When GaIrS3 (space group P21/m) (at 300 K) is calculated with r²SCAN+rVV10, the frequency below which heat is carried in 100 nm grains (50%) is 75 cm-1 and the frequency below which heat is carried in 100 nm grains (90%) is 139 cm-1. We ran DFT (r2SCAN) on scheelite-type barium tungsten oxide (space group I41/a) (at 300 K) and found that its frequency below which heat is carried in 100 nm grains (50%) is 50 cm-1 and its frequency below which heat is carried in 100 nm grains (90%) is 186 cm-1. We ran DFT (r2SCAN) on X2-lutetium monosilicate (at 300 K) and found that its frequency below which heat is carried in 100 nm grains (50%) is 57 cm-1 and its frequency below which heat is carried in 100 nm grains (90%) is 198 cm-1. When Mg3Mn2O8 (space group Cmce) (at 600 K) is calculated with r²SCAN+U, the frequency below which heat is carried in 100 nm grains (50%) is 94 cm-1 and the frequency below which heat is carried in 100 nm grains (90%) is 257 cm-1. We ran r²SCAN+rVV10 on h-boron nitride (space group P63/mmc) (at 600 K) and found that its frequency below which heat is carried in 100 nm grains (50%) is 584 cm-1 and its frequency below which heat is carried in 100 nm grains (90%) is 867 cm-1. When disodium tetrasulfide (space group I-42d) (at 300 K) is calculated with DFT (r2SCAN), the frequency below which heat is carried in 100 nm grains (50%) is 34 cm-1 and the frequency below which heat is carried in 100 nm grains (90%) is 109 cm-1. When As2TeSe2 (space group C2/m) (at 300 K) is calculated with r²SCAN+rVV10, the frequency below which heat is carried in 100 nm grains (50%) is 44 cm-1 and the frequency below which heat is carried in 100 nm grains (90%) is 106 cm-1. We ran r²SCAN+U on Ni(VO)2(PO4)2·4H2O (space group I4/m) (at 300 K) and found that its frequency below which heat is carried in 100 nm grains (50%) is 102 cm-1 and its frequency below which heat is carried in 100 nm grains (90%) is 317 cm-1. We ran r²SCAN+rVV10 on Tb7MnI12 (space group R-3) (at 300 K) and found that its frequency below which heat is carried in 100 nm grains (50%) is 23 cm-1 and its frequency below which heat is carried in 100 nm grains (90%) is 85 cm-1. We ran r²SCAN+U on Mn3Cr2Si3O12 (space group Ia-3d) (at 600 K) and found that its frequency below which heat is carried in 100 nm grains (50%) is 68 cm-1 and its frequency below which heat is carried in 100 nm grains (90%) is 425 cm-1. We ran DFT (r2SCAN) on Sr4Zr4O11 (space group P1) (at 300 K) and found that its frequency below which heat is carried in 100 nm grains (50%) is 67 cm-1 and its frequency below which heat is carried in 100 nm grains (90%) is 324 cm-1. When ZnWN2 (space group P63mc) (at 600 K) is calculated with DFT (r2SCAN), the frequency below which heat is carried in 100 nm grains (50%) is 141 cm-1 and the frequency below which heat is carried in 100 nm grains (90%) is 219 cm-1. When Ti(PO4)F (space group C2/c) (at 600 K) is calculated with DFT (r2SCAN), the frequency below which heat is carried in 100 nm grains (50%) is 96 cm-1 and the frequency below which heat is carried in 100 nm grains (90%) is 388 cm-1. We ran DFT (r2SCAN) on AgGa3As2Se2 (space group P-4m2) (at 300 K) and found that its frequency below which heat is carried in 100 nm grains (50%) is 73 cm-1 and its frequency below which heat is carried in 100 nm grains (90%) is 181 cm-1. When NdMn2O5 (space group Pbam) (at 300 K) is calculated with r²SCAN+U, the frequency below which heat is carried in 100 nm grains (50%) is 88 cm-1 and the frequency below which heat is carried in 100 nm grains (90%) is 256 cm-1. We ran DFT (r2SCAN) on SrGa2SnO6 (space group R-3) (at 600 K) and found that its frequency below which heat is carried in 100 nm grains (50%) is 72 cm-1 and its frequency below which heat is carried in 100 nm grains (90%) is 242 cm-1. We ran DFT (r2SCAN) on dysprosium sesquisulfide (space group Pnma) (at 300 K) and found that its frequency below which heat is carried in 100 nm grains (50%) is 66 cm-1 and its frequency below which heat is carried in 100 nm grains (90%) is 131 cm-1. We ran DFT (r2SCAN) on Y3CuSiS7 (space group P63) (at 300 K) and found that its frequency below which heat is carried in 100 nm grains (50%) is 52 cm-1 and its frequency below which heat is carried in 100 nm grains (90%) is 132 cm-1. When ilmenite-type magnesium metastannate (space group R-3) (at 300 K) is calculated with DFT (r2SCAN), the frequency below which heat is carried in 100 nm grains (50%) is 100 cm-1 and the frequency below which heat is carried in 100 nm grains (90%) is 282 cm-1. When Ca2Sb2O7 (space group Imma) (at 300 K) is calculated with DFT (r2SCAN), the frequency below which heat is carried in 100 nm grains (50%) is 98 cm-1 and the frequency below which heat is carried in 100 nm grains (90%) is 408 cm-1. When cobalt pyroborate (space group P-1) (at 600 K) is calculated with r²SCAN+U, the frequency below which heat is carried in 100 nm grains (50%) is 80 cm-1 and the frequency below which heat is carried in 100 nm grains (90%) is 264 cm-1. We ran DFT (r2SCAN) on lead tetraborate (space group Pmn21) (at 300 K) and found that its frequency below which heat is carried in 100 nm grains (50%) is 216 cm-1 and its frequency below which heat is carried in 100 nm grains (90%) is 500 cm-1. When MgAl2TeO6 (space group C2/c) (at 300 K) is calculated with DFT (r2SCAN), the frequency below which heat is carried in 100 nm grains (50%) is 91 cm-1 and the frequency below which heat is carried in 100 nm grains (90%) is 297 cm-1. We ran r²SCAN+U on erbium cobaltate perovskite (at 300 K) and found that its frequency below which heat is carried in 100 nm grains (50%) is 89 cm-1 and its frequency below which heat is carried in 100 nm grains (90%) is 308 cm-1. When NdBr3 (space group Cmcm) (at 300 K) is calculated with r²SCAN+rVV10, the frequency below which heat is carried in 100 nm grains (50%) is 50 cm-1 and the frequency below which heat is carried in 100 nm grains (90%) is 124 cm-1. We ran r²SCAN+U on NiGeF6 (space group R-3) (at 600 K) and found that its frequency below which heat is carried in 100 nm grains (50%) is 76 cm-1 and its frequency below which heat is carried in 100 nm grains (90%) is 201 cm-1. When double perovskite Sr2ScTaO6 (space group P21/c) (at 300 K) is calculated with DFT (r2SCAN), the frequency below which heat is carried in 100 nm grains (50%) is 82 cm-1 and the frequency below which heat is carried in 100 nm grains (90%) is 319 cm-1. We ran r²SCAN+U on Fe3(BO3)F3 (space group P63/m) (at 600 K) and found that its frequency below which heat is carried in 100 nm grains (50%) is 67 cm-1 and its frequency below which heat is carried in 100 nm grains (90%) is 241 cm-1. We ran DFT (r2SCAN) on Sc2TeO6 (space group P321) (at 300 K) and found that its frequency below which heat is carried in 100 nm grains (50%) is 81 cm-1 and its frequency below which heat is carried in 100 nm grains (90%) is 229 cm-1. We ran DFT (r2SCAN) on CuAlTeS (space group I212121) (at 300 K) and found that its frequency below which heat is carried in 100 nm grains (50%) is 42 cm-1 and its frequency below which heat is carried in 100 nm grains (90%) is 100 cm-1. When lead diselenite (space group P21/c) (at 300 K) is calculated with DFT (r2SCAN), the frequency below which heat is carried in 100 nm grains (50%) is 27 cm-1 and the frequency below which heat is carried in 100 nm grains (90%) is 323 cm-1. When KMnBr3 (space group Pnma) (at 300 K) is calculated with r²SCAN+U+rVV10, the frequency below which heat is carried in 100 nm grains (50%) is 41 cm-1 and the frequency below which heat is carried in 100 nm grains (90%) is 107 cm-1.